First-principles data

Within LDA, intermetallic MgSn3 [Pm-3m, cubic] (remark: without LO-TO splitting) is found to have a top optical phonon of 154 cm⁻¹.
Ag2ZnF4 [I4/mmm] was studied in GW (G0W0@HSE06), where its calculated band gap equals 4.45 eV.
Within SCAN+rVV10, the calcium scandium oxide Ca3Sc2O7 [I4/mmm, tetragonal] is found to have an energy of formation of -3.04 eV per atom.
the barium tin copper phosphide BaSnCu2P2 [P-3m1, trigonal] was studied in r2SCAN, where its volume equals 20.9 Å³ per atom.
epsilon-InSe [P-6m2, hexagonal] was studied in r²SCAN+SOC (remark: doubtful: it includes the strain energy of another functional's geometry), where its energy relative to the P63/mmc structure equals 0.40 meV/atom.
intermetallic Ti6CoPt [I4/mmm, tetragonal] (-1% (001) biaxial strain) was studied in HSE06, where its calculated band gap equals 0.00 eV.
intermetallic MgTaCoAu [P4mm, tetragonal] (keeping the MgTaPtAu lattice) was studied in r2SCAN, where its mean distance to the nearest neighbour equals 2.699 Å and its mean distance from the Co site to its 12 nearest neighbours equals 2.751 Å.
Within LDA, the lithium calcium iron oxide LiCaFeO3 [C2, monoclinic] is found to have a calculated band gap of 0.47 eV.
intermetallic MnFe2Sn [P4/mmm, tetragonal] was studied in PBEsol, where its density equals 9.265 g/cm³, its mean distance to the nearest neighbour equals 2.553 Å, its lattice constant a equals 4.039 Å, its lattice constant c equals 6.270 Å and its mean distance from the Sn site to its 8 nearest neighbours equals 2.556 Å.
the yttrium manganese sulfide Y2MnS4 [Fd-3m, cubic] ([001] axis strained uniaxially by +3%) was studied in LDA, where its uniaxial stress, positive in tension equals 1.925 GPa.
Within WC, intermetallic Co7Cu [Fm-3m, cubic] is found to have a net moment of 1.37 μB per atom.
Cs2Ca2H2Cl3F [Cmme, orthorhombic] was studied in TM, where its mean electron mass equals 0.59 electron masses.
Within MS0, the cesium potassium niobium oxide CsKNb2O6 [Amm2, orthorhombic] (remark: doubtful) is found to have a mean electron mass of 0.93 electron masses.
Within HSE06, Au5Al [P4/mmm] is found to have a density of states within about 0.2 eV of the Fermi level of 0.236 states/eV per atom.
Within BEEF-vdW, the cerium lutetium potassium fluoride CeLuK2F8 [P4/mmm, tetragonal] is found to have a calculated band gap of 0.00 eV.
Within HSE06+D3(BJ), C34H26 [P-1, triclinic] is found to have a calculated smallest direct gap of 2.635 eV.